Simulation summary

orthorhombic Co2CSe [No. 31], (100) face, d_slab = 4.2 Å
functional: MACE-MPA-0 (machine-learned potential)
surface formation energy: 0.87 J m⁻²

NbWSi4 [C2/m], (100) surface, 4.0 Å film
functional: MACE-MPA-0 (machine-learned potential)
surface formation energy: 1.92 J m⁻²

orthorhombic PtPdZn2 [No. 63], (001) face, d_slab = 4.0 Å
functional: PET-OMAD-S (machine-learned potential)
surface formation energy: 1.59 J m⁻²

monoclinic LiSbSe2 [No. 8], (010) face, d_slab = 11.4 Å
functional: r2SCAN
remark: doubtful: it includes the strain energy of another functional's geometry
surface formation energy: 0.15 J m⁻²

MnP-type nickel monosilicide, (001) face, d_slab = 13.8 Å
functional: r2SCAN
surface formation energy: 2.07 J m⁻²

Fe2CoNi3 [C2], (100) surface, 6.1 Å film
functional: PET-OMat-S (machine-learned potential)
surface formation energy: 2.08 J m⁻²

antifluorite sodium selenide [No. 225], (110) face, d_slab = 4.8 Å
functional: MS2
remark: doubtful: it includes the strain energy of another functional's geometry
surface formation energy: 0.35 J m⁻²

L12 NbCo3, (111) face, d_slab = 4.1 Å
functional: MACE-MPA-0 (machine-learned potential)
surface formation energy: 2.18 J m⁻²